Calculated properties

Q: What does r²SCAN+D3(BJ) give for Al3B5N8 in #38 (at 2 GPa)?
A: The longest distance from B to its first shell of neighbours is 1.516 Å and the change in volume is -5.433 %.

Q: What does PBE give for beta-FeB in Pnma (-1% biaxial strain in the (001) plane)?
A: The longest distance from B to its first shell of neighbours is 1.784 Å and the strain normal to the (001) plane is 0.818 %.

Q: What does PBE give for iron nickel boride (FeNi3B2) in #42?
A: The longest distance from B to its first shell of neighbours is 2.157 Å.

Q: What does PBEsol give for chromium iron boride (CrFeB8) in #10 (-1.2% biaxial strain in the (001) plane)?
A: The longest distance from B to its first shell of neighbours is 2.213 Å and the strain normal to the (001) plane is 0.309 %.

Q: What does r²SCAN+rVV10 give for AlB2N3 in #12 (at 1.5 GPa)?
A: The longest distance from B to its first shell of neighbours is 1.513 Å and the change in volume is -3.572 %.

Q: What does rev-vdW-DF2 give for AlB3N4 in #25 (at 3 GPa)?
A: The longest distance from B to its first shell of neighbours is 1.497 Å and the change in volume is -6.104 %.

Task: estimate the PBE+D3(BJ) result for AlBNSb in #25 (at 3 GPa).
Answer: longest distance from B to its first shell of neighbours 1.513 Å and change in volume -5.461 %

Q: What does PBEsol give for manganese iron boride (MnFeB2) in #11 (+1% biaxial strain in the (001) plane)?
A: The longest distance from B to its first shell of neighbours is 1.808 Å and the strain normal to the (001) plane is -1.062 %.

Q: What does PBEsol give for B3Sb2As in #44 (+1.5% biaxial strain in the (001) plane)?
A: The longest distance from B to its first shell of neighbours is 2.284 Å and the strain normal to the (001) plane is -0.923 %.

Task: estimate the PBE result for iron cobalt boride (FeCoB2) in #11 (+1% uniaxial strain along [100]).
Answer: longest distance from B to its first shell of neighbours 1.816 Å and mean transverse strain -0.330 %

Q: What does PBE give for ScBN2 in Cm (-2% biaxial strain in the (001) plane)?
A: The longest distance from B to its first shell of neighbours is 1.719 Å and the strain normal to the (001) plane is 1.603 %.

Task: estimate the PBE result for Os2B3C in #31 (at 8 GPa).
Answer: longest distance from B to its first shell of neighbours 1.879 Å and change in volume -2.409 %

Task: estimate the PBE result for Ga2B3N3As2 in Cm (at 6 GPa).
Answer: longest distance from B to its first shell of neighbours 1.666 Å and change in volume -3.545 %

Q: What does PBE give for Sc4InB2N7 in Cm (-0.5% biaxial strain in the (001) plane)?
A: The longest distance from B to its first shell of neighbours is 1.420 Å and the strain normal to the (001) plane is 0.441 %.

Q: What does PBE give for GaB2As3 in Imm2 (-0.5% biaxial strain in the (001) plane)?
A: The longest distance from B to its first shell of neighbours is 2.144 Å and the strain normal to the (001) plane is 0.293 %.

Task: estimate the PBEsol result for B6N3AsP2 in Cm (+3% biaxial strain in the (001) plane).
Answer: longest distance from B to its first shell of neighbours 1.944 Å and strain normal to the (001) plane -0.555 %

Task: estimate the PBE+D3(BJ) result for AlB7N8 in #44 (at 6 GPa).
Answer: longest distance from B to its first shell of neighbours 1.506 Å and change in volume -11.11 %

Q: What does PBE give for cobalt boride (CoB) in #63 (+1.2% uniaxial strain along [100])?
A: The longest distance from B to its first shell of neighbours is 2.146 Å and the mean transverse strain is -0.371 %.

Task: estimate the PBEsol result for chromium boride (CrB4) in #71 (+3% biaxial strain in the (010) plane).
Answer: longest distance from B to its first shell of neighbours 1.855 Å and strain normal to the (010) plane -0.904 %

Q: What does PBEsol give for tungsten boride (WB4) in #71 (+1.5% biaxial strain in the (001) plane)?
A: The longest distance from B to its first shell of neighbours is 1.946 Å and the strain normal to the (001) plane is -0.326 %.

Q: What does r2SCAN give for CrB in Cmcm (-2% uniaxial strain along [010])?
A: The longest distance from B to its first shell of neighbours is 1.766 Å and the mean transverse strain is 0.461 %.

Q: What does PBE give for CoFe3B4 in Pm (-3.6% biaxial strain in the (010) plane)?
A: The longest distance from B to its first shell of neighbours is 1.854 Å and the strain normal to the (010) plane is 4.542 %.

Q: What does PBE give for cobalt nickel boride (CoNi3B2) in #42 (-0.75% biaxial strain in the (001) plane)?
A: The longest distance from B to its first shell of neighbours is 2.145 Å and the strain normal to the (001) plane is 0.591 %.

Q: What does PBE give for Mn2AlB2 MAB phase (-1.6% uniaxial strain along [100])?
A: The longest distance from B to its first shell of neighbours is 1.736 Å and the mean transverse strain is 0.630 %.